pristine RuAl (110) facet, Ru atom (bonded to 10 C) of intact adsorbed RuCp2, at a coverage of 1.00/nm²; PBEsol ΔSCF on r²SCAN+rVV10 geometries (remark: not checked against measurements; at best metastable, as a reacted form is lower; a charge-transfer final state, so the main line may lie higher; less sure for a transition metal in a compound); core-level Ru 3d5/2 binding-energy shift (relative to Ru bonded to 10 C in gaseous RuCp2, after adding the adsorbate-free surface's work function): -0.58 eV